First-principles data

vertical PtTe₂/PtSSe heterostructure of monolayers by r2SCAN+rVV10 → areal binding energy 14.6 meV/Å², interlayer distance 3.62 Å, interface dipole potential step -0.0537 eV
CdZnTe₂(100) [P4̄m2] [zincblende (110)]/BaMg₂P₂(101̄1) [P3̄m1] by r2SCAN+rVV10 → interfacial work of separation 0.541 J m⁻², minimum distance across the interface d_min 2.70 Å, interfacial dipole energy 1.92 eV
F-43m CuI(110) on Pn-3m Cu2O(110), fit 2 by r2SCAN+rVV10 → minimum distance across the interface d_min 1.88 Å
Si(110) [Fd3̄m]/TlBiS₂(011̄2) [R3̄m], lattice match 2 by r2SCAN+rVV10 → interfacial work of separation 1.26 J m⁻², minimum distance across the interface d_min 2.14 Å, interfacial dipole energy 0.438 eV
MoC(112̄0) [P6̄m2]/HfZrO₄(102̄) [P2₁] [ferroelectric hafnia (210)] by r2SCAN+rVV10 (remark: this method failed a lab check: work of separation) → interfacial work of separation 2.07 J m⁻²
Ta(100) [Im3̄m]/TbAs(100) [Fm3̄m] by r2SCAN+rVV10 → interfacial work of separation 2.13 J m⁻², minimum distance across the interface d_min 2.63 Å, interfacial contact potential 0.0655 eV
vertical WS₂/SnS₂ heterostructure of monolayers by HSE06 with r2SCAN's spin-orbit shift → calculated energy gap of SnS₂ 2.46 eV, calculated energy gap of WS₂ 2.04 eV
ZnCN₂(110) [I4̄2d]/ZnSe(110) [F4̄3m] by r2SCAN+rVV10 → interfacial work of separation 0.383 J m⁻², minimum distance across the interface d_min 2.06 Å, interfacial dipole energy 0.150 eV
La₂O (space group P4/mmm, #123) by r2SCAN → ΔHf -2.01 eV/atom
GeSe(001) [Pnma]/TaRuSb(110) [F4̄3m] by r2SCAN+rVV10 → interfacial work of separation 1.32 J m⁻², minimum distance across the interface d_min 2.38 Å, interfacial dipole energy 0.209 eV
Fm-3m TiC(100) on F-43m GaP(110) by r2SCAN+rVV10 → minimum distance across the interface d_min 1.83 Å, interfacial dipole energy 0.482 eV
AcOCl(001) [P4/nmm]/Si(100) [Fd3̄m] by r2SCAN+rVV10 → minimum distance across the interface d_min 2.39 Å, interfacial dipole energy -0.595 eV
Cd₀.₆₂₅Zn₀.₃₇₅Se/Hg₀.₄₃₇₅Zn₀.₁₂₅Cd₀.₄₃₇₅S₀.₈₁₂₅Te₀.₁₈₇₅ heterojunction, (001) orientation, at the in-plane lattice constant of InP by HSE06+SOC → conduction band offset Ec(Hg₀.₄₃₇₅Zn₀.₁₂₅Cd₀.₄₃₇₅S₀.₈₁₂₅Te₀.₁₈₇₅) − Ec(Zn₀.₃₇₅Cd₀.₆₂₅Se) -0.570 eV, valence band offset Ev(Zn₀.₃₇₅Cd₀.₆₂₅Se) − Ev(Hg₀.₄₃₇₅Zn₀.₁₂₅Cd₀.₄₃₇₅S₀.₈₁₂₅Te₀.₁₈₇₅) -0.107 eV, calculated energy gap of Cd0.625Zn0.375Se 1.62 eV, calculated energy gap of Hg₀.₄₃₇₅Zn₀.₁₂₅Cd₀.₄₃₇₅S₀.₈₁₂₅Te₀.₁₈₇₅ 0.941 eV
La₂Si₂O₇ (space group P2₁/c, #14) by r2SCAN → r²SCAN adhesion energy per unit area on silver (001) 0.41 J m⁻², specific interfacial energy in contact with silver (001) using the r2SCAN functional 1.49 J m⁻², wetting ratio Wad/2γ with Ag(001) (r²SCAN) 0.21
Cd/a-HfO₂ gate stack by r2SCAN (remark: a learned potential made the glass) → vacuum work function of the electrode cleaved from the insulator 3.85 eV, work per unit area to separate the interface without relaxation 0.511 J m⁻²
Ca₄P₂O(001) [I4/mmm] on Rb₂P₃(011) [Fmmm] by r2SCAN+rVV10 with HSE06 band edges → valence band offset Ev(Ca₄P₂O) − Ev(Rb₂P₃) -0.618 eV, conduction band offset Ec(Ca₄P₂O) − Ec(Rb₂P₃) 0.0611 eV
GaSb₀.₈₇₅As₀.₁₂₅/In₀.₁₂₅Al₀.₃₁₂₅Ga₀.₅₆₂₅As₀.₁₂₅Sb₀.₈₇₅ heterojunction, (001) orientation, at the in-plane lattice constant of AlAs₀.₂₅Sb₀.₇₅ by HSE06+SOC → conduction band offset Ec(In₀.₁₂₅Al₀.₃₁₂₅Ga₀.₅₆₂₅As₀.₁₂₅Sb₀.₈₇₅) − Ec(GaAs₀.₁₂₅Sb₀.₈₇₅) 0.239 eV, valence band offset Ev(GaAs₀.₁₂₅Sb₀.₈₇₅) − Ev(In₀.₁₂₅Al₀.₃₁₂₅Ga₀.₅₆₂₅As₀.₁₂₅Sb₀.₈₇₅) 0.0652 eV, calculated energy gap of GaSb0.875As0.125 0.581 eV, calculated energy gap of In₀.₁₂₅Al₀.₃₁₂₅Ga₀.₅₆₂₅As₀.₁₂₅Sb₀.₈₇₅ 0.885 eV
ZrPtGe(001) [Pnma]/HfC(100) [Fm3̄m] by r2SCAN+rVV10 → interfacial work of separation 2.44 J m⁻², minimum distance across the interface d_min 2.07 Å, interfacial contact potential 0.475 eV
TaBO₄(110) [I4₁/amd] on Al₂O₃(100) [C2/m] by r2SCAN+rVV10 with HSE06 band edges → valence band offset Ev(TaBO₄) − Ev(Al₂O₃) -1.09 eV, conduction band offset Ec(TaBO₄) − Ec(Al₂O₃) -2.44 eV
AlAs(001)–Ni interface by r2SCAN with HSE06 band edges (remark: this method failed a lab check: a barrier's change between two contacts on one III–V crystal; this method failed a lab check: a barrier's change between two nitrides or other such compounds on Si or Ge) → electron barrier height 0.928 eV, hole barrier height 1.07 eV
ZrO₂(100) [P4₂/nmc] on GaSb(110) [F4̄3m] by r2SCAN+rVV10 with HSE06 band edges → valence band offset Ev(ZrO₂) − Ev(GaSb) -3.95 eV, conduction band offset Ec(ZrO₂) − Ec(GaSb) 1.13 eV
La in Ni at 600 K by r2SCAN → ΔG_seg (bulk → GB) -2.29 eV, segregation energy at the most favorable site -2.54 eV, volume change per dissolved impurity atom 16.3 Å3
SiO₂(011̄1) [P3₂21] on TiO₂(100) [P4₂/mnm] by r2SCAN+rVV10 with HSE06 band edges → valence band offset Ev(SiO₂) − Ev(TiO₂) -1.15 eV, conduction band offset Ec(SiO₂) − Ec(TiO₂) 3.34 eV
P63/mmc NbSe2(0001) on Immm LiC(112) by r2SCAN+rVV10 → minimum distance across the interface d_min 3.02 Å, interfacial dipole energy 0.388 eV
YSi(010) [Cmcm]/Ag₃PO₄(110) [P4̄3n] by r2SCAN+rVV10 (remark: this method failed a lab check: work of separation) → interfacial work of separation 3.10 J m⁻²
monolayer SnSe contacted by Ag(100) by r2SCAN+rVV10 with HSE06 band edges (remark: this method failed a lab check: a barrier's change between two contacts, against spectra) → electron barrier height 0.580 eV, hole barrier height 0.965 eV
vertical PtSSe/ZrS₂ heterostructure of monolayers by r2SCAN+rVV10 with HSE06 band edges → conduction band offset Ec(PtSSe) − Ec(ZrS₂) 1.03 eV
Al(100) [Fm3̄m]/Sc₅Si₃(101̄0) [P6₃/mcm] by r2SCAN+rVV10 → interfacial work of separation 2.60 J m⁻², minimum distance across the interface d_min 2.50 Å, interfacial contact potential 1.06 eV
R-3m B6P(10-11) on F-43m InP(110) by r2SCAN+rVV10 with HSE06 band edges → valence band offset Ev(B₆P) − Ev(InP) -0.401 eV, conduction band offset Ec(B₆P) − Ec(InP) 1.42 eV
Pb₀.₅Ba₀.₅TiO₃/KNb₀.₇₅Ta₀.₂₅O₃ heterojunction, (001) orientation, at the in-plane lattice constant of Ba₀.₅Pb₀.₅Zr₀.₅Ge₀.₅O₃ by a dielectric-dependent hybrid+SOC (remark: this method failed a lab check: barrier for electrons) → conduction band offset Ec(KTa₀.₂₅Nb₀.₇₅O₃) − Ec(Ba₀.₅Pb₀.₅TiO₃) -0.333 eV
AlGaAs₂(001)–Yb interface by r2SCAN with HSE06 band edges (remark: this method failed a lab check: a barrier's change between two contacts on one III–V crystal; this method failed a lab check: a barrier's change between two nitrides or other such compounds on Si or Ge) → electron barrier height 0.138 eV, hole barrier height 1.60 eV
CdZnTe₂(001)–Tm interface by r2SCAN with HSE06 band edges (remark: this method failed a lab check: a barrier's change between two contacts on one III–V crystal; this method failed a lab check: a barrier's change between two nitrides or other such compounds on Si or Ge; 4f levels left out) → electron barrier height 0.0403 eV, hole barrier height 1.44 eV